Measurements on bulk MgAl (phase not stated) find a band gap of 0 eV (metallic, no gap).
Task: estimate the DFT (PBEsol) result for the (10-10) surface of MgAl [R-3m] (6.1 Å film).
Answer: calculated band gap 0.0 eV

Q: What does DFT (r2SCAN) give for a Cd_Al center in rhombohedral AlInGa2O6 [R3, No. 146] (1 of 4 replaced)?
A: The net spin moment of the cell is 1 μB and the largest spin moment on one atom is 0.132 μB.

Task: estimate the DFT (LDA) result for a Va_Bi^0 center (site 1 of 3) in triclinic BiSbTe3 [P1, No. 1] (30-atom supercell, elemental reference states) (remark: doubtful: it includes the strain energy of another functional's geometry).
Answer: formation energy 2.1 eV

Q: What does DFT (PBEsol) give for a trigonal PtSTe(11-20) slab [P3m1, No. 156] (3.8 Å thick)?
A: The calculated smallest direct gap is 0.938 eV.

Task: estimate the DFT (PBEsol) result for an orthorhombic ordered Mg0.25Zn0.75O(100) slab [Imm2, No. 44] (3.5 Å thick).
Answer: ionization energy 5.5 eV

Task: estimate the DFT (r2SCAN) result for an Al_Zn center (next to 3 S and 1 Se) in trigonal ordered ZnSe0.5S0.5 [P3m1, No. 156] (1 of 16 replaced) (remark: doubtful).
Answer: net spin moment of the cell 0.233 μB and largest spin moment on one atom 0.020 μB

Q: What does DFT (PBEsol) give for rhombohedral LiFe6Ge4 [R-3m, No. 166] (remark: not the ground state)?
A: The formation energy is -0.2 eV/atom.

Task: estimate the DFT (PBEsol) result for a hexagonal FeSe(10-10) slab [P63/mmc, No. 194] (6.4 Å thick).
Answer: density of states within about 0.2 eV of the Fermi level 1.235 states/eV per atom, spin polarisation near the Fermi level -48.89 % and largest spin moment on one atom 1.784 μB

Task: estimate the DFT (r2SCAN) result for trigonal GaAl5Sb6 [P3m1, No. 156].
Answer: lattice constant a 4.369 Å and lattice constant c 21.38 Å

Q: What does DFT (LDA) give for a Sb_Ga^0 center (next to 4 As) in rhombohedral ordered GaAs0.5Sb0.5 [R3m, No. 160] (32-atom supercell, elemental reference states) (remark: doubtful: it includes the strain energy of another functional's geometry)?
A: The formation energy is 1.9 eV.

Experiment gives bulk InP (sphalerite, F-43m) a band gap of 1.35 eV (at Γ).
Q: What does PBE0@PBE give for a cubic InP(110) slab [F-43m, No. 216] (10.5 Å thick)?
A: The calculated smallest direct gap is 2.279 eV.

Q: What does r2SCAN+D3(BJ) give for an isolated sheet of monoclinic W2MoS4Se2 [Cm, No. 8] (layer count 1)?
A: The formation energy is -0.8 eV/atom.